Task: estimate the r²SCAN result for Mg2BN2Br (C2/c, no. 15).
Answer: calculated bandgap 4.0 eV

Task: estimate the r²SCAN result for Mo3Se4 (R-3, no. 148).
Answer: calculated bandgap 0.0 eV
In experiments on it, the band gap is 0 eV (Chevrel phase, a metal, no gap).